Within LAK, Au5Sb in No. 155 ((0001) biaxial strain, ε = +1.6%) (remark: doubtful) is found to have a mean density of states in a window of roughly ±0.2 eV centred on E_F of 0.232 states/eV per atom.

A sheet of TaMoSeTe3 was studied in rVV10, where its mean density of states in a window of roughly ±0.2 eV centred on E_F equals 0.742 states/eV per atom.

Within DFT-LDA, FPW in No. 187 is found to have a mean density of states in a window of roughly ±0.2 eV centred on E_F of 0.922 states/eV per atom.

Hf2N4RuZr in No. 47 ((001) biaxial strain, ε = +0.8%) was studied in DFT (PBE), where its mean density of states in a window of roughly ±0.2 eV centred on E_F equals 0.347 states/eV per atom, its E_strained − E_unstrained equals 2.108 meV/atom and its average in-plane stress (tensile positive) equals 3.786 GPa.